Simulation summary

[PBEsol on HSE06 geometries] 4H-SiC (space group P6_3mc), pair made of a carbon interstitial and a carbon interstitial (C_i–C_i), 4H polytype, charge +1, spin 1/2, about Cs symmetry, nucleus: C with 2 C at 1.32 to 1.43 Å and 2 Si at 1.81 to 2.06 Å, part of the defect, 1.32 Å from the atom with the most spin: A_iso(¹³C) = -11.3 MHz, dipolar ¹³C hyperfine coupling constant T (A∥ = a_iso + 2T) = 15.5 MHz, net spin within the atom's Voronoi cell = 0.115 electrons